Hf₂Ta₄Si₃Ge (space group Amm2, no. 38) by AM05 (remark: doubtful: it includes the strain energy of another functional's geometry) => formation energy referenced to the P4/mbm phases of HfTa₂Si₂ and HfTa₂Ge₂ -0.268 meV/atom